| Compound | Space group | Functional | Width of the hyperbolic frequency range [eV] | Average imaginary part of the interband relative permittivity (800–2500 nm) |
|---|---|---|---|---|
| tetragonal Ca2ZnGa | P4/mmm | r2SCAN meta-GGA | 0.00 | 32 |